tetragonal CuScCl$_{4}$ in I$\bar{4}$ by DD-r2SCANH -> calculated energy gap 5.5 eV
rhombohedral TaMo$_{6}$ in R$\bar{3}$m, (0001) plane strained biaxially by -2% by MACE-MPA-0 (machine-learned potential) (remark: without LO-TO splitting) -> maximum zone-center phonon frequency (no LO-TO splitting) 234 cm^-1
Ta5WLi4 in Cmmm by r2SCAN+D3(BJ) -> mean atomic volume 17 Å^3/atom
MoP4 in C2/c by optB88-vdW -> mean atomic volume 17 Å^3/atom
monoclinic ScAg$_{3}$As$_{2}$O$_{8}$ in C2/m, at 8 GPa by r2SCAN -> calculated lowest direct band-gap energy E$_{dir}$ 1.695 eV
tetragonal Cu$_{5}$ZnSe in P4/mmm by HSEsol -> mean atomic volume 14 Å^3/atom
orthorhombic La$_{4}$Cu$_{3}$Ge in Pmm2, (001) plane strained biaxially by +2.4% by PBEsol -> longest La bond length in the first coordination shell 3.197 Å, lattice strain perpendicular to the (001) planes -3.942 %
trigonal ZnSnF$_{6}$ in P312 by PBEsol -> calculated energy gap 3.7 eV